## Ce2NAs [R-3m, No. 166]
PBEsol results
remark: doubtful
DOS near EF (about ±0.2 eV): 1.393 states/eV per atom

## (11-20) hexagonal MoP surface, 4.9 Å film
rev-vdW-DF2 results
remark: doubtful
DOS near EF (about ±0.2 eV): 0.420 states/eV per atom

## Fe4Co intermetallic [C2/m, No. 12], (1 0 0)-oriented surface, 10.4 Å film
PBE results
remark: doubtful
DOS near EF (about ±0.2 eV): 1.916 states/eV per atom

## TiMo5 [P4/mmm], (101) surface, 12.0 Å film
LDA results
remark: doubtful
DOS near EF (about ±0.2 eV): 0.825 states/eV per atom

## HfNi4As2 (hafnium nickel arsenide) [P42/mnm, No. 136], (0 0 1)-oriented surface, 3.8 Å film
r²SCAN+rVV10 results
DOS near EF (about ±0.2 eV): 0.956 states/eV per atom

## (10-10) ordered Zr0.5Ti0.5N surface [R-3m, No. 166], 5.4 Å film
PBEsol results
DOS near EF (about ±0.2 eV): 0.558 states/eV per atom

## MgLuLi2 intermetallic [Fm-3m, No. 225], (1 1 0)-oriented surface, 12.5 Å film
WC results
DOS near EF (about ±0.2 eV): 1.032 states/eV per atom

## L10-ordered GaMn
revPBE results
DOS near EF (about ±0.2 eV): 0.469 states/eV per atom
Fermi-surface average of vF: 5.251 10⁵ m/s
spin polarization near the Fermi level: -27.99 %
maximum local spin moment: 2.563 μB

## VAg3 [Pm-3m], (111) surface, 4.8 Å film
PBE results
DOS near EF (about ±0.2 eV): 1.139 states/eV per atom
spin polarization near the Fermi level: 73.62 %
maximum local spin moment: 2.716 μB

## TiTaAl4 intermetallic [Amm2, No. 38], (0 1 0)-oriented surface, 7.8 Å film
LDA results
DOS near EF (about ±0.2 eV): 0.516 states/eV per atom

## FePt2Ni intermetallic [Pmmm, No. 47]
optB88-vdW results
DOS near EF (about ±0.2 eV): 1.052 states/eV per atom
Fermi-surface average of vF: 3.167 10⁵ m/s
spin polarization near the Fermi level: -31.66 %
maximum local spin moment: 2.978 μB

## (11-20) omega-Ti surface, 11.3 Å film
PBE results
DOS near EF (about ±0.2 eV): 1.414 states/eV per atom